DFT results

Q: What does v2-sregTM give for Hf4ZrMn5 (P4/mmm) (spins ferromagnetic)?
A: The average DOS within approximately ±0.4 eV of the Fermi level is 1.507 states/eV per atom and the maximum local spin moment is 0.032 μB.